## BAs (F-43m) at 3.12% C occupancy of the As site (1.1×10²¹ C atoms per cm³), periodic dopants in the neutral charge state, lattice vectors of the r2SCAN-relaxed undoped host, spin-orbit effects omitted
HSE06 on r2SCAN geometries results
remark: this method missed its lab check
calculated shift in band-gap energy when the undoped host is given as many holes, balanced by a uniform negative background charge: -0.014 eV
optical mass m_opt with the acceptors replaced by host atoms and jellium at the same hole count: 0.350 mₑ
unscreened plasma frequency ħω_p (undoped host, same hole density, compensating jellium): 2.12 eV

## AlAs (F-43m) with C on 3.12% of the As sites (6.8×10²⁰ cm⁻³), periodic array of neutral dopants, at the undoped r2SCAN lattice, no spin-orbit coupling
HSE06 on r2SCAN geometries results
remark: this method missed its lab check
calculated shift in band-gap energy when the undoped host is given as many holes, balanced by a uniform negative background charge: 0.004 eV
optical mass m_opt with the acceptors replaced by host atoms and jellium at the same hole count: 0.529 mₑ
unscreened plasma frequency ħω_p (undoped host, same hole density, compensating jellium): 1.33 eV

## AlSb:Cd (F-43m, N_Cd = 2.7×10²⁰ cm⁻³, 1.56% of Al sites), neutral dopants in a periodic supercell, lattice constants fixed at the undoped r2SCAN+rVV10 values, without SOC
LAK on r2SCAN geometries results
remark: the same calculation in HSE06 missed its lab check
calculated shift in band-gap energy when the undoped host is given as many holes, balanced by a uniform negative background charge: 0.007 eV
optical mass m_opt with the acceptors replaced by host atoms and jellium at the same hole count: 0.406 mₑ
unscreened plasma frequency ħω_p (undoped host, same hole density, compensating jellium): 0.954 eV

## CdTe:Br (F-43m, N_Br = 2.3×10²⁰ cm⁻³, 1.56% of Te sites), neutral dopants in a periodic supercell, lattice constants fixed at the undoped r2SCAN+rVV10 values, without SOC
LAK on r2SCAN geometries results
remark: the same calculation in HSE06 missed its lab check
calculated ΔE_g (undoped host, same electron density, jellium background): -0.002 eV
increase in the absorption threshold energy on adding the same number of electrons to the undoped host in jellium: 0.818 eV
optical effective mass for the same electron doping modelled by a uniform neutralising background instead of dopants: 0.276 mₑ
bare free-carrier plasmon energy of the impurity-free host with the same number of added electrons in jellium: 1.06 eV

## BP:Se (F-43m, N_Se = 6.7×10²⁰ cm⁻³, 1.56% of P sites), periodic dopants in the neutral charge state, lattice vectors of the r2SCAN-relaxed undoped host, spin-orbit effects omitted
HSE06 on r2SCAN geometries results
remark: this method missed its lab check
calculated ΔE_g (undoped host, same electron density, jellium background): -0.021 eV
optical effective mass for the same electron doping modelled by a uniform neutralising background instead of dopants: 0.368 mₑ
bare free-carrier plasmon energy of the impurity-free host with the same number of added electrons in jellium: 1.58 eV

## BP (F-43m) at 3.12% Si occupancy of the P site (1.3×10²¹ Si atoms per cm³), periodic dopants in the neutral charge state, lattice vectors of the r2SCAN-relaxed undoped host, spin-orbit effects omitted
DFT (r2SCAN) results
remark: the same calculation in HSE06 missed its lab check
calculated shift in band-gap energy when the undoped host is given as many holes, balanced by a uniform negative background charge: 0.020 eV
optical mass m_opt with the acceptors replaced by host atoms and jellium at the same hole count: 0.417 mₑ
unscreened plasma frequency ħω_p (undoped host, same hole density, compensating jellium): 2.11 eV

## V-doped 2H-WSe2 (P63/mmc) with 4.17% of W sites substituted (6.7×10²⁰ cm⁻³), layered bulk, neutral dopants in a periodic supercell, undoped r2SCAN+rVV10 lattice parameters, without SOC
LAK on r2SCAN+rVV10 geometries results
remark: the same calculation in HSE06 missed its lab check
calculated shift in band-gap energy when the undoped host is given as many holes, balanced by a uniform negative background charge: 0.001 eV

## AlSb:Be (F-43m, N_Be = 5.4×10²⁰ cm⁻³, 3.12% of Al sites), neutral dopants in a periodic supercell, lattice constants fixed at the undoped r2SCAN+rVV10 values, without SOC
HSE06 on r2SCAN geometries results
remark: this method missed its lab check
calculated shift in band-gap energy when the undoped host is given as many holes, balanced by a uniform negative background charge: 0.001 eV
optical mass m_opt with the acceptors replaced by host atoms and jellium at the same hole count: 0.412 mₑ
unscreened plasma frequency ħω_p (undoped host, same hole density, compensating jellium): 1.34 eV

## CdTe (F-43m) with I on 3.12% of the Te sites (4.5×10²⁰ cm⁻³), periodic array of neutral dopants, at the undoped r2SCAN+rVV10 lattice, no spin-orbit coupling
HSE06 on r2SCAN geometries results
remark: this method missed its lab check
calculated ΔE_g (undoped host, same electron density, jellium background): -0.048 eV

## Mg-doped GaAlAs2 (P-4m2, 6.25% of Al sites substituted, 6.8×10²⁰ cm⁻³), chemically ordered alloy, periodic neutral impurities, r2SCAN lattice of the undoped host, spin-orbit coupling neglected
HSE06 on r2SCAN geometries results
remark: this method missed its lab check
calculated shift in band-gap energy when the undoped host is given as many holes, balanced by a uniform negative background charge: -0.014 eV
optical bandgap increase of the undoped host with as many holes in a homogeneous neutralizing background: 0.247 eV
optical mass m_opt with the acceptors replaced by host atoms and jellium at the same hole count: 0.468 mₑ
unscreened plasma frequency ħω_p (undoped host, same hole density, compensating jellium): 1.42 eV